DFT results

With rev-vdW-DF2, we obtain for the band of the bend of OH bonded to Si (the lower in wavenumber of 2 such; one mode per cell) at the reacting site after the step O-H* + O-SiMe2(NMe2)* → (O)2SiMe2* + HNMe2 (earlier: SiMe2(NMe2)2 binds at O-H and loses NMe2 as HNMe2) on amorphous SiO2 with 4.1 OH per nm² (1.5 nm² cell) (remark: not checked against measurements; one small patch, and a learned potential made the glass; the product may have lower forms) an IR intensity per cell with the field normal to the surface of 46 km/mol.
Calculations on the band of the rock of CH3 bonded to N (mixed with the rock of CH3 bonded to C; the higher in wavenumber of 2 such; one mode per cell) at the reacting site after the step Si-H* + Hf(NEtMe)4 → Si-NEtMe* + HfH(NEtMe)3 on Si(100)-(2×1):H with one H bonded to each Si of every dimer (1.2 nm² cell) with r2SCAN+rVV10 (remark: not checked against measurements; this method's intensities are noisy on Si and Ge, and weak ones by twofold or more; the product may have lower forms) yield an IR intensity per cell with the field normal to the surface of 4.4 km/mol.
Calculations on the band of the N-H stretch of weakly hydrogen-bonded NH bonded to two Si (one mode per cell) at the reacting site before the step N-H* + Hf(NMe2)4 → N-Hf(NMe2)3* + HNMe2 on β-Si₃N₄(0001) functionalized with NH₂ at 6.0/nm² and NH at 6.0/nm² (1.5 nm² cell) with PBEsol (remark: not checked against measurements; rough, from few k-points) yield an I_IR per cell (in-plane, x + y) of 440 km/mol.